DFT results

Sr11CaLu24O48 (Imm2) was studied in HSE, where its theoretical band gap with spin-orbit coupling equals 4.69 eV. Within r²SCAN, interstitial B in Hf$_4$ScN$_5$ (R-3m) (remark: with one N atom pushed out of its site) is found to have a binding energy of one added B atom of -3.06 eV and a volume that one added B atom takes up of 14.0 Å³. W$_3$HfRb$_2$O$_{12}$ (R-3m) was studied in DD-RSH-CAM with spin-orbit coupling, where its theoretical band gap equals 4.87 eV. Within HSE, W$_8$Al$_{15}$PtO$_{48}$ (C2) is found to have a theoretical band gap of 1.32 eV. Within the study of a defect in HSE06 (with r2SCAN+rVV10's lattice and size correction), Fe on C's site in rhombohedral C60 polymer (C) (R-3m) is found to have a defect's donor level by HSE06, below the conduction-band bottom of 0.45 eV and a defect's deepest level by HSE06, from the nearer band edge of 0.45 eV. Within r²SCAN, ZnAu$_3$Pd$_4$ (I4/mmm) is found to have a density of 14.29 g/cm³, an energy above competing phases of 22 meV/atom, a cohesive energy of 3.73 eV/atom and a states at Fermi level of 0.50 per eV per atom. In$_2$Ba$_3$Sb$_4$ (Pnnm) was studied in r2SCAN+rVV10, where its bulk modulus equals 33 GPa. F on O's site in BaTi6O13 (P-1) was studied in the study of a defect in HSE06 (with r2SCAN's lattice and size correction), where its defect's deepest level by HSE06, from the nearer band edge equals 0.65 eV and its dopant donor level below the conduction-band bottom, by HSE06 equals 0.65 eV. Within the study of a defect (r2SCAN+rVV10, against HSE06's band edges), a Bi-for-Se substitution in Ag$_2$SiSe$_3$ (Cmc2$_1$) is found to have a defect's formation energy in mid-gap, under the growth that favours it of 1.64 eV. Within r2SCAN+rVV10, Sr2Sb2O7 (Imma) is found to have a volume of 13.5 Å³/atom. Within r²SCAN, Sc7Al8TiF48 (R-3) is found to have a density of 3.00 g/cm³, an energy above competing phases of 2 meV/atom and a cohesive energy of 5.65 eV/atom. the ZrLaN$_2$(10-14) surface (R-3m) was studied in r²SCAN, where its adsorption energy of whole H2O in r2SCAN equals -0.76 eV.